Calculated properties

Co3Pd (space group Imm2), -3% uniaxial strain along [100] by PBEsol -> V/N 11.4 Å³/atom
ordered W0.5Mo0.5O2 (space group Cm), at 4.5 GPa by PET-OMat-S+D3(BJ) (machine-learned potential) -> V/N 11.0 Å³/atom
AlAs3Ga2 (space group Cm) by MACE-MPA-0 (machine-learned potential) -> V/N 23.7 Å³/atom
HfO4Sn (space group Pnc2) by r2SCAN -> V/N 12.0 Å³/atom